α-quartz SiO2(10-10) with 7.6 vicinal silanols per nm², after adsorbing 6.1 HCl per nm², 1.31 nm² cell | r2SCAN+rVV10 (remark: from a provisional projection) | average Cl–H ICOHP of added Cl bonded to 1 H -6.79 eV | ICOBI-derived mean bond order of Cl–H bonds formed by added Cl having 1 H in the first coordination shell 0.74